Computed values

Q: What does r²SCAN give for Co1 Ir1 Pt1 Ti1 [Pmmm]?
A: The reflectance at a wavelength of 450 nm is 64 %, the reflectance at a wavelength of 550 nm is 60 %, the reflectance at a wavelength of 633 nm is 60 % and the reflectance at a wavelength of 650 nm is 59 %.

Task: estimate the r²SCAN result for LaRhCu [Imma].
Answer: reflectance at a wavelength of 450 nm 55 %, reflectance at a wavelength of 550 nm 53 %, reflectance at a wavelength of 633 nm 53 % and reflectance at a wavelength of 650 nm 54 %

Task: estimate the r²SCAN result for Ho1 Ni1 Sn1 [Pnma].
Answer: reflectance at a wavelength of 450 nm 43 %, reflectance at a wavelength of 550 nm 42 %, reflectance at a wavelength of 633 nm 49 % and reflectance at a wavelength of 650 nm 49 %

Q: What does r²SCAN give for Ni1 Sn2 Sr1 [Cmcm]?
A: The reflectance at a wavelength of 450 nm is 42 %, the reflectance at a wavelength of 550 nm is 41 %, the reflectance at a wavelength of 633 nm is 44 % and the reflectance at a wavelength of 650 nm is 44 %.